We ran r²SCAN+rVV10 on the surface of amorphous HfO$_{2}$, initially clean, on which O atoms at an areal density of 2.5 nm⁻² have each been replaced with 2 Br (cell area 1.20 nm²) (remark: a rebuilt layer, which a real surface needn't reach; from a provisional projection; one patch of a glass that a learned potential made) and found that its mean ICOHP of the intact back bonds to O before the modification (surface Hf bonded to 1 Br of the added atoms) is -4.74 eV and its mean ICOHP of the intact back bonds to O after the modification (surface Hf bonded to 1 Br of the added atoms) is -4.82 eV.

When initially clean amorphous Al$_{2}$O$_{3}$ after adsorption of 5.4 HCl/nm² (cell area 1.11 nm²) is calculated with r²SCAN+rVV10 (remark: a rebuilt layer, which a real surface needn't reach; from a provisional projection; one patch of a glass that a learned potential made), the mean ICOHP of the intact back bonds to O before the modification (lifted surface Al bonded to 2 Cl of the added atoms) is -6.82 eV and the mean ICOHP of the intact back bonds to O after the modification (lifted surface Al bonded to 2 Cl of the added atoms) is -5.17 eV.